Calculated properties

PBEsol gives NaBiTe2 in R3m a cell volume per atom of 32.7 Å³ per atom.

r2SCAN+rVV10 predicts that trigonal Ru3Rh2Ag in #156 has a cell volume per atom of 14.0 Å³ per atom.